{"compound": "In₂GeS₄", "space_group": "Pnma", "system": "praseodymium substitutional on indium, 4c site (0.07, 0.25, 0.1), most favorable growth conditions for this defect", "method": "r2SCAN with HSE06 band edges", "formation energy (E_F = E_g/2) [eV]": 0.88}
{"compound": "6H-ZnS", "space_group": "P63mc", "system": "S on Zn's site, site 2a at 0 0 0", "method": "HSE06", "(2+/1+) CTL above the VBM [eV]": 0.42, "(2+/1+) CTL below the CBM [eV]": 2.97, "(1+/0) CTL above the VBM [eV]": 0.56, "(1+/0) CTL below the CBM [eV]": 2.83, "(0/1-) CTL above the VBM [eV]": 2.03, "(0/1-) CTL below the CBM [eV]": 1.36}
{"compound": "yttrium pentaphosphide(10-2)", "space_group": "P2₁/m", "system": "terminated by half a layer of P over YP₂", "method": "r2SCAN", "filled surface-state position with respect to the VB maximum [eV]": 0.30, "direction-averaged surface stress (tensile positive) [N/m]": 0.3}
{"compound": "BiMoO₄F(001)", "space_group": "C2/m", "system": "terminated by O over Mo, from the bulk band edges", "method": "r2SCAN", "EA [eV]": 5.1}
{"compound": "Ba₂BiSbO₆", "space_group": "C2/m", "system": "fluorine substitutional on oxygen, lattice site 8j, frac. coords. 0.03 0.27 0.3, grown under conditions where the defect forms most readily", "method": "r2SCAN with HSE06 band edges", "formation energy (E_F = E_g/2) [eV]": 0.81}
{"compound": "Ba₃As₂P₄O₁₆", "space_group": "C2/c", "system": "selenium substitutional on arsenic", "method": "r2SCAN with HSE06 band edges", "remark": "further charges may be stable", "(1+/1-) CTL above the VBM [eV]": 2.64, "(1+/1-) CTL below the CBM [eV]": 3.53}
{"compound": "D03 Ta₃W(111)", "system": "terminated by half a layer of Ta over Ta and W", "method": "r2SCAN", "outward displacement of the outermost Ta atoms relative to the slab centre [angstrom]": -0.34}
{"compound": "Sr₂(CN₂)Cl₂", "space_group": "C2/m", "system": "lithium substitutional on strontium", "method": "r2SCAN with HSE06 band edges", "remark": "further charges may be stable", "(0/1-) CTL above the VBM [eV]": 1.45, "(0/1-) CTL below the CBM [eV]": 4.01}
{"compound": "lutetium tantalate", "space_group": "I4₁/a", "system": "oxygen monovacancy", "method": "r2SCAN with HSE06 band edges", "remark": "further charges may be stable", "zero-phonon energy for hole capture at a centre of charge +1 [eV]": 3.55, "d_FC (hole capture, initial charge state +1) [eV]": 1.30, "average phonon energy for hole capture in charge state +1 [meV]": 47, "Huang–Rhys factor (lower bound) for hole capture in the +1 charge state": 28.0, "classical barrier height E_b for nonradiative h⁺ capture at q = +1 [eV]": 0.97, "luminescence peak if a centre of charge +1 captures a hole radiatively [eV]": 2.25}
{"compound": "HfSiO4", "space_group": "I41/amd", "system": "W migration by the interstitial mechanism, zircon-type, charge +6", "method": "r2SCAN", "[0 0 1] migration barrier [eV]": 1.37, "E_m (3D, upper bound) [eV]": 2.03}
{"compound": "Mn2Al9", "space_group": "P21/c", "system": "(001) surface, ending in half a plane of Al over 3 Al and, on the other side, ending in half a plane of Al over Mn", "method": "r2SCAN", "mean specific surface energy [J m-2]": 1.24, "tensile surface stress averaged over both faces and all in-plane directions [N/m]": 0.9}
{"compound": "Ba₂VN₃", "space_group": "Cmce", "system": "carbon substitutional on nitrogen, reduced coordinates (0.25, 0.28, 0.25), position 8e", "method": "HSE06", "(1+/0) CTL above the VBM [eV]": 0.36, "(1+/0) CTL below the CBM [eV]": 2.04, "(0/1-) CTL above the VBM [eV]": 0.90, "(0/1-) CTL below the CBM [eV]": 1.51}